Simulation summary

We ran r2SCAN ΔSCF on r2SCAN+rVV10 geometries on a C atom (bonded to 2 O and C) of intact adsorbed tBuCOOH on Mo(110), with half a layer of O in threefold hollows (2×1) (coverage 0.89 per nm²) (remark: not checked against measurements) and found that its core-level C 1s binding-energy shift (relative to C bonded to 2 O and C in gaseous tBuCOOH, after adding the adsorbate-free surface's work function) is -1.97 eV, its initial-state part of the C 1s shift (relative to C bonded to 2 O and C in gaseous tBuCOOH, after adding the adsorbate-free surface's work function) is 2.07 eV and its final-state (screening) part of the C 1s shift (relative to C bonded to 2 O and C in gaseous tBuCOOH, after adding the adsorbate-free surface's work function) is -4.04 eV.
We ran HSE06-D3(BJ)//r2SCAN+rVV10 on the reaction AsH3(g) → AsH2* + H* (dissociative adsorption) at the two atoms of one dimer (bare Si and bare Si) on clean Si(001)-(2×1) with one top-layer P neighbour that is not bonded to the reaction site, at the nearest like site (A = 2.36 nm² per surface cell) (remark: not checked against measurements; the adsorbed state is at another site) and found that its precursor-state adsorption energy before reaction (negative = bound) is -1.21 eV.
When the nonpolar orthorhombic Pbcn polymorph of Hf0.5Zr0.5O2 at an Sn cation fraction of 37.5% (0 GPa, Sn12Hf10Zr10O64 quasirandom supercell, single configuration) is calculated with r2SCAN+rVV10, the average effective coordination number of Sn is 5.9, the mean bond distance of Sn to its bonded neighbours is 2.068 Å, the average effective coordination number of Hf is 5.8, the mean bond distance of Hf to its bonded neighbours is 2.078 Å, the average effective coordination number of Zr is 5.8 and the mean bond distance of Zr to its bonded neighbours is 2.094 Å.
When an O atom (bonded to 1 Ga and 3 Zn at 1.87 to 2.33 Å) in amorphous Ga-Zn-O with Ga:Zn = 1:1 (undefected host, quenched structure no. 2) is calculated with DFT (r2SCAN) (remark: such values missed their lab check; a learned potential made the glass; the sign means little, as η is near 1), the ¹⁷O QCC (C_Q) is 3.63 MHz and the EFG asymmetry parameter η is 0.91.
We ran transition-state theory on rev-vdW-DF2//r2SCAN+rVV10 on the reaction C2H5S* + H2 → EtSH + H* at a full inhibitor layer of ethanethiol (bound by EtSH → C2H5S* + ½ H2; 6.3 per nm²) on bare Ru(0001) (1.57 nm² cell, gas at 10 Pa) (remark: r2SCAN+rVV10 missed its lab check on layers' densities and losses; a lower path may exist) and found that its Arrhenius parameter Ea for the rate constant from the adsorbed state at 250 °C is 0.82 eV, its log k (base 10, k in s⁻¹) for the surface reaction from the adsorbed state at 250 °C is 2.0, its log10 of the backward rate constant (s⁻¹) at 250 °C is 10.1 and its log10 of the reaction probability per surface collision at 250 °C is -9.7.
When the reaction OH(surface) + 1/2 Br2(g) → Br(surface) + 1/2 O2(g) + 1/2 H2(g) on structurally rearranged OH-functionalized amorphous InGaZnO4 surface following OH-to-Br ligand exchange at 0.9 nm⁻² (surface area of 1.16 nm² per cell) is calculated with r2SCAN+rVV10 (remark: not checked against measurements; one patch of a glass that a learned potential made), the average reaction energy from zero to this coverage is 0.88 eV.
When an O vacancy in a stack of monoclinic HfO2(001) between Ti3AlC(001) electrodes (7.4 Å from the electrode's outer plane at interface 1, in the monoclinic HfO2, at a site bonded to 3 Hf, 7.5×10¹³ per cm²) is calculated with DFT (r2SCAN) (remark: one site in one model), the defect charge state in electronic equilibrium with the electrode is 0.00 e, the Bader electron transfer from the defect to the electrode is 0.01 and the smallest Hf-Hf separation across the vacancy is 3.29 Å.
We ran ωB97X-D3(BJ) on gaseous GeMeF2 (name: difluoro(methyl)germanium) and found that its zero-point energy is 1.104 eV, its min. harmonic vib. freq. is 46 1/cm and its highest harmonic vibrational frequency is 3198 1/cm.
When the reaction Co(iPr-dad)2(g) + SiH3N(CH3)2(g) → CoSi(s) + 2 CH3CH(CH3)NCCHNC(CH3)CH3(g) + CH3NCH2(g) + 4 H2(g) (iPr-dad: 1,4-diisopropyl-1,4-diazabutadiene) is calculated with RPBE//rev-vdW-DF2 (remark: this method missed its lab check, putting depositions too far uphill), the reaction energy (electronic) is 2.51 eV, the reaction free energy at 200 °C with each gas at 1 bar is -1.81 eV, the reaction free energy at 300 °C with each gas at 1 bar is -2.56 eV and the reaction free energy at 400 °C with each gas at 1 bar is -3.31 eV.
We ran r2SCAN + SOC + Boltzmann transport with a constant mean free path on Zr2NiAs2 [P63/mmc] (r2SCAN structure) (remark: the same calculation in r2SCAN missed its lab check) and found that its effective carrier density derived from the magnitude of the averaged Hall coefficient at 295 K is 0.226 ×10²² cm⁻³ and its μH(295 K) per nm of mean free path is 5.90 cm²/Vs.
We ran DFT (r2SCAN) on an O atom (bonded to 1 In and 3 Zn; 2.93 Å from the defect) at interstitial H (charge -1; as H on metal; nearest metals Zn at 1.7 Å, In at 2.0 Å, Zn at 3.0 Å, In at 3.0 Å and Zn at 3.5 Å) in amorphous 2:1:3 indium-gallium-zinc oxide (remark: such values missed their lab check; a learned potential made the glass; usually not the lowest form at this charge; the sign means little, as η is near 1) and found that its ¹⁷O QCC (C_Q) is -2.63 MHz and its EFG asymmetry parameter η is 0.92.
When CaZn11 [I41/amd] (r2SCAN-optimized geometry) is calculated with PBEsol + Boltzmann transport with a constant mean free path (remark: not checked against measurements), the orbital contribution to the transverse MR ratio (3-axis avg., B·λ = 100 T·nm) is 3.5 %, the orbital contribution to the transverse MR ratio (3-axis avg., B·λ = 1000 T·nm) is 60 %, the orbital contribution to the longitudinal magnetoresistance at Bλ = 100 T nm, averaged over x, y and z is 1.7 % and the orbital contribution to the longitudinal magnetoresistance at Bλ = 1000 T nm, averaged over x, y and z is 19 %.
When Pb on Ga's site in wurtzite GaN [P63mc] (charge +1, no free-carrier scattering, averaged over directions) is calculated with HSE06 (partly with r2SCAN force constants) + T-matrix and Boltzmann transport (remark: the same calculation in r2SCAN missed its lab check on dopants that give free carriers; the defect's scattering is probably a little low; from a small supercell, whose images affect the defect strongly), the phonon thermal conductivity at 300 K and a defect density of 1 × 10¹⁷ cm⁻³ is 238 W/(m·K), the κL at 300 K with 1 × 10¹⁸ defects/cm³ is 229 W/(m·K), the lattice thermal conductivity at 300 K for a defect concentration of 1 × 10¹⁹ cm⁻³ is 189 W/(m·K), the κ_latt(300 K) at a defect concentration of 1×10²⁰ cm⁻³ is 100 W/(m·K) and the lattice thermal conductivity κL (300 K, 1e21 defects/cm³) is 32.2 W/(m·K).
We ran r2SCAN+rVV10 on hydroxylated rutile SnO2(110), with 4.7 terminal OH and 4.7 bridging OH per nm², after adsorbing 0.8 HCl per nm² (surface area of 1.29 nm² per cell) (remark: sensitive to the slab's thickness) and found that its mean atoms-in-molecules (AIM) charge by Bader partitioning for added Cl with Sn coordination number 1 is -0.65 e and its d(Cl-Sn), mean for added Cl bonded to 1 Sn is 2.465 Å.
When nitrogen in an interstitial position in monoclinic zirconia (charge +3, C1 symmetry, atom: the defect's N, with 2 O and 2 Zr as neighbours) is calculated with DFT (r2SCAN), the single-atom spring constant k_max along the stiffest direction with all other atoms clamped is 54.5 eV/Å², the middle eigenvalue of the on-site force-constant matrix with all other atoms held fixed is 49.5 eV/Å² and the lowest eigenvalue of the single-atom Hessian (all other atoms frozen) is 10.6 eV/Å².
We ran LAK on r2SCAN geometries on an O atom (bonded to 3 In and 1 Ga at 2.00 to 2.40 Å) in amorphous In-Ga-O with In:Ga = 1:1 (undefected host, quenched structure no. 2) (remark: such values missed their lab check; a learned potential made the glass) and found that its ¹⁷O QCC (C_Q) is 2.95 MHz.
When an In atom (with a share of the trapped electrons; neighbours O at 2.10, 2.30 and 2.33 Å; nearest metal Zn at 2.58 Å; 3.13 Å from the defect) at interstitial H (charge -1; as a hydroxyl; nearest metals Zn at 2.3 Å, Zn at 2.4 Å, Zn at 2.5 Å, In at 2.8 Å and Zn at 3.0 Å) in amorphous In-Zn-O with In:Zn = 1:2 is calculated with LAK ΔSCF on r2SCAN geometries (remark: not checked against measurements; a learned potential made the glass; metals trap two of the electrons, and in HSE06 such forms are almost never as stable as charge +1; without the cell's charged background, about 0.2 eV higher per unit of positive charge), the indium 3d core-level binding energy minus its mean value in the film without defects is 0.02 eV.
When the gas-phase reaction TeBr2 → TeBr + Br is calculated with CCSD(T)//PBE0-D3(BJ) (remark: spin-orbit coupling is treated only roughly), the BDE_298 is 195.4 kJ/mol.
When a Ge atom (bonded to 2 Si at 2.36 to 2.38 Å, 1 Ge at 2.44 Å and 1 Sb at 2.63 Å; bonded to the added Sb; 1.8 Å into the Si0.75Ge0.25 from the Si0.75Ge0.25/SiO2 interface at the channel's lower face) at a Si dangling bond (backed by two Ge and one O) with Sb in place of the Si (charge 0; at the Si0.75Ge0.25/SiO2 interface at the channel's lower face) in a stack of HfO2/SiO2 gate stack on Si0.75Ge0.25(001) biaxially strained to Si is calculated with r2SCAN ΔSCF on HSE06 geometries (remark: atoms' shifts narrowly missed their lab check; one small model of the interface; the alloy is an ordered stand-in), the Ge 2p CLS vs. the mean BE in the defect-free Si0.75Ge0.25 interior is -0.02 eV.
When a pair of neutral B and Tc atoms in vacuum (lowest electronic state found, unrestricted calculation) is calculated with scalar-relativistic r2SCAN (remark: spin-contaminated, so the true ground state's may differ), the number of spin-up minus spin-down electrons with the atoms 1.4 Å apart is 2 and the number of spin-up minus spin-down electrons with the atoms 1.5 Å apart is 2.
We ran rev-vdW-DF2 on W(110) with adsorbed H2 and found that its change in zero-point energy upon adsorption is 0.09 eV, its sum of net atomic Bader charges over the adsorbate is -0.16 e, its ΔWF on adsorption, 1.14 nm² per adsorbate is -0.15 eV and its highest harmonic vibrational frequency of the adsorbate is 2421 1/cm.
When isolated Sc atom on a suspended pristine 1H-MoTe2 monolayer is calculated with rev-vdW-DF2 on r2SCAN+rVV10 geometries (remark: not checked against measurements; a trap on the path costs more to leave; assumes that the spin changes freely), the Eb for penetration through the sheet, from the landing site is 0.68 eV.
We ran HSE06-D3(BJ)//r2SCAN+rVV10 on the reaction Al* + 3 F* + 3 HCOOH(g) → Al vacancy + Al(HCOO)3(g) + 3 HF(g) at a top Al atom (originally bonded to 5 F) on surface site with coordination number 5 on α-AlF3(01-12) (surface area of 1.92 nm² per cell) (remark: r2SCAN+rVV10 missed its lab check on which materials etch) and found that its ΔE_rxn per atom removed (overall reaction) is 5.08 eV.
When cleavage on the (110) plane of zinc selenide [F-43m] (cleavage across an interplanar gap of 2.00 Å, exposing Zn and Se atoms on each side) is calculated with r2SCAN+rVV10 on r2SCAN geometries (remark: not checked against measurements), the relaxed cleavage energy (sum over both faces, 1×1 cell) is 1.10 J/m^2, the rigid W_sep (both faces together, unrelaxed) is 1.851 J/m^2 and the ideal cleavage strength (rigid separation, estimated at the opening where the r2SCAN stress peaks) is 11.9 GPa.
When a substitutional silver impurity at the silicon site in nickel monosilicide [Pnma] is calculated with DFT (r2SCAN), the QTAIM atomic charge q(Ag) is -0.08 e, the Ag magnetic moment is 0.0 μB, the relaxation volume ΔV_rel is 5.8 Å3, the shortest silver-nickel distance is 2.49 Å and the shortest silver-silicon distance is 2.66 Å.
We ran r2SCAN+rVV10 on Ru on Co(0001) in pseudomorphic registry (overlayer coverage Θ = 1 monolayer) and found that its Φ is 5.40 eV, its shortest adlayer–Co(substrate) interatomic distance, first adlayer is 2.57 Å, its net atomic charge from Bader analysis, per first-layer atom is -0.13 e, its layer-resolved Hirshfeld spin moment per atom of the top layer, absolute value is 0.04 μB and its d-band centre of the outermost atomic layer, referenced to the Fermi energy is -1.86 eV.
We ran transition-state theory on r2SCAN+rVV10 (no better than guessing on published processes) on the initial uptake of bis(ethylcyclopentadienyl)ruthenium after the inhibitor butanal (100 Pa; a layer with a one-molecule gap in each cell wherever it stays) on bare Ru(0001) versus amorphous Si3N4 with 4.3 NH2 and 4.3 NH per nm² (partial pressure of the precursor: 10 Pa) (remark: this method missed its lab check on sticking probabilities; first steps on ideal surfaces, not a film's selectivity; one patch of a glass that a learned potential made; the slab has a lower form; this approach missed its lab check on selectivity; uptake on Ru(0001) may be too high; uptake on Si3N4 is rough) and found that its log10 of the ratio of the uptake rate on Ru(0001) to that on Si3N4 at 150 °C is 24.2, its log10 of the ratio of the uptake rate on Ru(0001) to that on Si3N4 at 250 °C is 20.6 and its log10 of the ratio of the uptake rate on Ru(0001) to that on Si3N4 at 350 °C is 18.1.
We ran PBEsol ΔSCF on r2SCAN+rVV10 geometries on a surface Si atom (bonded to 3 N, and to C of the adsorbate; 0.2 Å below the adsorbate-free surface's top heavy atom; one of 3 alike) beside reacted GaMe3 (split into Ga (on N) and 3 × CH3 (on Si)) on pristine β-Si3N4(0001) (at a coverage of 0.67/nm²) (remark: its lab check passed, but had no case like this; the surface is metastable, as it has a lower form; other products may be lower) and found that its BE(Si 2p3/2) relative to E_vac of the surface prior to adsorption (single-line experimental calibration) is 106.92 eV and its ΔBE(Si 2p3/2) vs. the substrate peak is 0.19 eV.
When SiMe3F adsorbed on fluorinated α-Al2O3(0001), with 15.3 bridging F per nm² (molecular adsorption, coverage 0.73 nm⁻²) is calculated with r2SCAN+rVV10 (remark: not checked against measurements), the adsorption energy E_ads (negative = exothermic) is -0.33 eV.
We ran DD-r2SCAN on yttrium in an interstitial position in c-silicon (total magnetic moment 1 μB for q = +2 and 2 μB for q = +1) (remark: the spin is unsure) and found that its generalised configuration coordinate offset ΔQ between the +2 and +1 charge states is 0.92 amu^½ Å and its largest shift in atomic position between the relaxed +2 and +1 charge states is 0.06 Å.
When the gas-phase dissociation HfI(NMe2)3 → Hf(NMe2)3 + I is calculated with r2SCAN-D4//ωB97X-D3(BJ) (remark: not checked against measurements), the BDE at 0 K is 4.24 eV.
When the gas-phase ion-pair formation e⁻ + SiMe3(NHMe) → SiMe2(NHMe)⁺ + CH3⁻ + e⁻ is calculated with CCSD(T)//ωB97X-D3(BJ) (remark: not checked against measurements), the Eth (thermochemical, 0 K) is 9.36 eV.